## epsilon-trinickel nitride, dilute O atom occupying a N lattice site
r²SCAN results
remark: with a chemical potential of 0.0 eV for the replaced atom
solution energy relative to the elemental solute: -0.42 eV

## cubic Ba2Ir3O9 (I23), dilute Al solute
r²SCAN results
remark: it replaces Ir; with a chemical potential of -0.7 eV for the replaced atom
solution energy relative to the elemental solute: -5.59 eV

## D88 pentatitanium trisilicide, dilute P solute
r²SCAN results
remark: it replaces Si; with a chemical potential of -2.13 eV for the replaced atom
solution energy relative to the elemental solute: -3.29 eV

## cubic SnGe7 (P-43m), dilute Ga solute
r²SCAN results
remark: it replaces Sn; with a chemical potential of 0.0 eV for the replaced atom
solution energy relative to the elemental solute: -0.20 eV

## EuCo2As2 (I4/mmm), dilute Sr solute
r²SCAN results
remark: it replaces Eu; with a chemical potential of -2.47 eV for the replaced atom
solution energy relative to the elemental solute: -2.10 eV

## cubic Hf3Zn3N (Fd-3m), dilute La solute
r²SCAN results
remark: it replaces Hf; with a chemical potential of -0.75 eV for the replaced atom
solution energy relative to the elemental solute: 1.04 eV

## hexagonal WCo3 (P-6m2), dilute As solute
r²SCAN results
remark: it replaces W; Another defect let the crystal relax to a form that is 4 meV per atom lower, so the crystal may be unstable, though in a metal so small a gain may come from the sampling of k-points; with a chemical potential of 0.0 eV for the replaced atom
solution energy relative to the elemental solute: -1.81 eV

## graphite (carbon) (P63/mmc), dilute B at a substitutional site
r2SCAN+rVV10 results
solution energy relative to the elemental solute: 1.03 eV
enthalpy of solution at saturation: 1.19 eV
solute relaxation volume: 4.1 Å³ per solute atom
strongest solute–vacancy binding energy among neighboring sites: 2.66 eV

## orthorhombic cobalt diselenide, dilute Si solute
r²SCAN results
remark: it replaces Se; with a chemical potential of -0.32 eV for the replaced atom
solution energy relative to the elemental solute: 0.11 eV

## rhombohedral elemental bismuth (R-3m), dilute Cu solute
r2SCAN+rVV10 results
remark: it replaces Bi
solution energy relative to the elemental solute: 1.64 eV
enthalpy of solution at saturation: 1.64 eV
solute relaxation volume: -25.6 Å³ per solute atom

## β-dimolybdenum nitride, dilute Hf atom occupying a Mo lattice site
r²SCAN results
remark: with a chemical potential of 0.0 eV for the replaced atom
solution energy relative to the elemental solute: -1.91 eV

## ω-hafnium metal, dilute Au solute
r²SCAN results
remark: it replaces Hf
solution energy relative to the elemental solute: -0.58 eV
solute relaxation volume: -3.5 Å³ per solute atom

## eta-trimanganese dinitride, dilute Al solute
r²SCAN results
remark: it replaces Mn; with a chemical potential of -0.29 eV for the replaced atom
solution energy relative to the elemental solute: -0.88 eV

## cubic ZrCu2Zn (Fm-3m), dilute Mn solute
r²SCAN results
remark: it replaces Zn; with a chemical potential of -0.35 eV for the replaced atom
solution energy relative to the elemental solute: 0.24 eV

## orthorhombic VCr2C (Cmcm), dilute Al solute
r²SCAN results
remark: it replaces V; with a chemical potential of -1.2 eV for the replaced atom
solution energy relative to the elemental solute: -0.43 eV

## Er (P63/mmc), dilute Ir solute
r²SCAN results
remark: it replaces Er
solution energy relative to the elemental solute: -0.20 eV
enthalpy of solution at saturation: 2.48 eV
solute relaxation volume: -21.2 Å³ per solute atom

## beta-elemental tin, dilute Sb solute
r²SCAN results
remark: it replaces Sn
solution energy relative to the elemental solute: 0.11 eV
solute relaxation volume: 1.9 Å³ per solute atom
strongest solute–vacancy binding energy among neighboring sites: 0.09 eV

## L10 NiPt, dilute Ba solute
r²SCAN results
remark: it replaces Ni; with a chemical potential of -0.16 eV for the replaced atom
solution energy relative to the elemental solute: 3.01 eV

## θ-tantalum(III) nitride, dilute Sr atom occupying a Ta lattice site
r²SCAN results
remark: with a chemical potential of -1.59 eV for the replaced atom
solution energy relative to the elemental solute: 3.79 eV

## MnFeGe (P-3m1), dilute P solute
r²SCAN results
remark: it replaces Ge; with a chemical potential of -0.2 eV for the replaced atom
solution energy relative to the elemental solute: -0.94 eV

## Y2C electride (R-3m), dilute Al solute
r2SCAN+rVV10 results
remark: it replaces Y; with a chemical potential of -0.33 eV for the replaced atom
solution energy relative to the elemental solute: 0.45 eV

## tetragonal diplatinum silicide, dilute Sr solute
r²SCAN results
remark: it replaces Si; with a chemical potential of -1.88 eV for the replaced atom
solution energy relative to the elemental solute: 1.28 eV

## gamma-Cu9In4, dilute Sr solute
r²SCAN results
remark: it replaces In; with a chemical potential of -0.12 eV for the replaced atom
solution energy relative to the elemental solute: 0.75 eV

## epsilon-Cu3Sn (Pmmn), dilute Ge solute
r²SCAN results
remark: it replaces Sn; with a chemical potential of 0.0 eV for the replaced atom
solution energy relative to the elemental solute: 0.11 eV